Simulation summary

With r2SCAN+rVV10, we obtain for Sb 3-atom cluster supported on TiN(111) with a complete NH layer occupying the next layer of N sites (unreacted with the surface) (remark: this method missed its lab check; a lower flat form between the capping groups may have been missed; an idealized termination) an energy of the heaped or upright form relative to the flat-lying form of 0.17 eV.
With rev-vdW-DF2, we obtain for an adsorbed Ni6 cluster on the basal plane of monolayer 1T-PtSe2 (unreacted with the surface) (remark: the same calculation in r2SCAN+rVV10 missed its lab check; a larger cell may hold a lower, longer shape; rests on an intact structure that is metastable against reacting with the surface; the flat form isn't level) an energy of the heaped or upright form relative to the flat-lying form of -0.40 eV.
With r2SCAN+rVV10, we obtain for a 4-atom Nb cluster on hydroxylated α-Al2O3(0001), with 15.3 bridging OH per nm² (unreacted with the surface) (remark: this method missed its lab check; may include a change of the surface itself; rests on an intact structure that is metastable against reacting with the surface) an energy of the heaped or upright form relative to the flat-lying form of 0.01 eV.
With rev-vdW-DF2, we obtain for Cu_4 on Si(100)-(2×1) fully terminated by H at one H per dimer atom (unreacted with the surface) (remark: the same calculation in r2SCAN+rVV10 missed its lab check; an atom lies within the surface; rests on an intact structure that is metastable against reacting with the surface; the flat form isn't level) an energy of the heaped or upright form relative to the flat-lying form of 0.12 eV.
With r2SCAN+rVV10, we obtain for the Mg_6 cluster on α-cristobalite SiO2(101) (2.4 OSiMe3/nm², 2.4 OH/nm²) (unreacted with the surface) (remark: this method missed its lab check; may include a change of the surface itself; an atom lies within the surface; rests on an intact structure that is metastable against reacting with the surface; the flat form isn't level) an energy of the heaped or upright form relative to the flat-lying form of -0.99 eV.
Calculations on a 6-atom Zn cluster on Ru(0001), with a full layer of H in fcc hollows (unreacted with the surface) with DFT-PBEsol (remark: the same calculation in r2SCAN+rVV10 missed its lab check; a larger cell may hold a lower, longer shape; rests on an intact structure that is metastable against reacting with the surface) yield an energy of the heaped or upright form relative to the flat-lying form of 0.43 eV.
Calculations on a supported Mo_4 cluster on bare IrO2(110) (unreacted with the surface) with RPBE (remark: the same calculation in r2SCAN+rVV10 missed its lab check; may include a change of the surface itself; rests on an intact structure that is metastable against reacting with the surface; the thin slab distorts) yield an energy of the heaped or upright form relative to the flat-lying form of 0.40 eV.
With rev-vdW-DF2, we obtain for a 5-atom Ta cluster on monolayer MoSe2 (unreacted with the surface) (remark: the same calculation in r2SCAN+rVV10 missed its lab check; a larger cell may hold a lower, longer shape; rests on an intact structure that is metastable against reacting with the surface; the flat form isn't level) an energy of the heaped or upright form relative to the flat-lying form of -1.93 eV.
With DFT-PBEsol, we obtain for In_5 cluster adsorbed on Rh(111) (unreacted with the surface) (remark: the same calculation in r2SCAN+rVV10 missed its lab check) an energy of the heaped or upright form relative to the flat-lying form of 1.09 eV.
Calculations on a 3-atom Ru cluster on hydroxylated monoclinic HfO2(-111), with 2.3 terminal OH and 2.3 bridging OH per nm² (unreacted with the surface) with rev-vdW-DF2 (remark: the same calculation in r2SCAN+rVV10 missed its lab check; rests on an intact structure that is metastable against reacting with the surface) yield an energy of the heaped or upright form relative to the flat-lying form of 0.10 eV.
With DFT-PBEsol, we obtain for Pd_4 cluster adsorbed on Ag(111) (unreacted with the surface) (remark: the same calculation in r2SCAN+rVV10 missed its lab check; rests on an intact structure that is metastable against reacting with the surface) an energy of the heaped or upright form relative to the flat-lying form of 1.00 eV.
Calculations on a 4-atom Sn cluster on a single sheet of h-BN (unreacted with the surface) with rev-vdW-DF2 (remark: the same calculation in r2SCAN+rVV10 missed its lab check) yield an energy of the heaped or upright form relative to the flat-lying form of 0.34 eV.
Calculations on a 6-atom Sn cluster on monolayer WS2 (unreacted with the surface) with DFT-PBEsol (remark: the same calculation in r2SCAN+rVV10 missed its lab check; the flat form isn't level) yield an energy of the heaped or upright form relative to the flat-lying form of -1.14 eV.
With r2SCAN+rVV10, we obtain for a 6-atom Nb cluster on clean beta-phase Si3N4(0001) (unreacted with the surface) (remark: this method missed its lab check; an atom lies within the surface; the surface is metastable, as it has a lower form; the flat form isn't level) an energy of the heaped or upright form relative to the flat-lying form of -0.04 eV.
With DFT-PBEsol, we obtain for a 6-atom Mg cluster on Mo(110) (unreacted with the surface) (remark: the same calculation in r2SCAN+rVV10 missed its lab check; a larger cell may hold a lower, longer shape) an energy of the heaped or upright form relative to the flat-lying form of 1.44 eV.
With r2SCAN+rVV10, we obtain for a supported W_4 cluster on bare NiAl(110) (unreacted with the surface) (remark: this method missed its lab check) an energy of the heaped or upright form relative to the flat-lying form of 1.67 eV.
Calculations on the W_6 cluster supported on bare rutile TiO2(110) (unreacted with the surface) with HSE06+D3(BJ)//r2SCAN+rVV10 (remark: the same calculation in r2SCAN+rVV10 missed its lab check; the program warned about an electronic state; depends on the slab's thickness; the flat form isn't level) yield an energy of the heaped or upright form relative to the flat-lying form of -2.00 eV.
Calculations on Ti_3 cluster supported on a MoTe2 monolayer (unreacted with the surface) with r2SCAN+rVV10 (remark: this method missed its lab check) yield an energy of the heaped or upright form relative to the flat-lying form of 1.45 eV.
With r2SCAN+rVV10, we obtain for a 2-atom iridium nucleus on the clean monoclinic ZrO2(-111) surface (unreacted with the surface) (remark: this method missed its lab check; rests on an intact structure that is metastable against reacting with the surface; the heaped form may be barely stable, or a saddle) an energy of the heaped or upright form relative to the flat-lying form of 1.88 eV.
Calculations on a 2-atom Re cluster on Pt(111) (unreacted with the surface) with DFT-PBEsol (remark: the same calculation in r2SCAN+rVV10 missed its lab check) yield an energy of the heaped or upright form relative to the flat-lying form of 2.62 eV.
Calculations on a supported Sb_6 cluster on bare MgO(100) (unreacted with the surface) with r2SCAN+rVV10 (remark: this method missed its lab check; the flat form isn't level) yield an energy of the heaped or upright form relative to the flat-lying form of -1.77 eV.
With DFT-PBEsol, we obtain for a supported Co_6 cluster on bare AlN(10-10) (unreacted with the surface) (remark: the same calculation in r2SCAN+rVV10 missed its lab check; a larger cell may hold a lower, longer shape; the flat form isn't level) an energy of the heaped or upright form relative to the flat-lying form of -0.01 eV.
With DFT-PBEsol, we obtain for a supported Sn_6 cluster on bare RuO2(110) (unreacted with the surface) (remark: the same calculation in r2SCAN+rVV10 missed its lab check; a larger cell may hold a lower, longer shape; the slab's magnetism may be an artefact; the flat form isn't level) an energy of the heaped or upright form relative to the flat-lying form of 0.93 eV.
With r2SCAN+rVV10, we obtain for a 6-atom Nb cluster on clean beta-phase Mo2N(001) (unreacted with the surface) (remark: this method missed its lab check; rests on an intact structure that is metastable against reacting with the surface; the slab's magnetism may be an artefact) an energy of the heaped or upright form relative to the flat-lying form of 0.35 eV.